DFT results

With MACE-MPA-0 (machine-learned potential), we obtain for LuMn$_{2}$Sn$_{2}$ (space group I4/mmm, no. 139) (-3% biaxial strain in the (100) plane) (remark: not the ground state) a cell volume per atom of 19.9 Å³ per atom. With GGA-PBEsol, we obtain for BaVMnP$_{2}$ (space group I-4m2, no. 119) (-1.5% biaxial strain in the (001) plane) (remark: doubtful) a cell volume per atom of 18.3 Å³ per atom.